First-principles data

## I atom transfer from adsorbed SiBr<sub>2</sub>I<sub>2</sub> to the Si-terminated (112) surface of tetragonal MoSi<sub>2</sub>, leaving SiBr<sub>2</sub>I*
harmonic transition-state theory on rev-vdW-DF2 results
remark: this method missed its lab check on barriers
log10 of the site-normalized backward rate constant in s⁻¹ at unit coverages, 300 °C: 3.9
log10 of the reaction probability per incident gas molecule at 300 °C: 0.0

## gallium phosphide (GaP), interstitial O, neutral defects at 1e20 cm⁻³
HSE06 (partly with r2SCAN force constants) + T-matrix and Boltzmann transport results
remark: the same calculation in r2SCAN missed its lab check; rough, as an atom is too loosely held to be harmonic
LTC at 300 K with a 20 nm boundary MFP: 6.88 W/(m K)
LTC at 300 K with a 100 nm boundary MFP: 15.4 W/(m K)
LTC at 300 K with a 1000 nm boundary MFP: 30.4 W/(m K)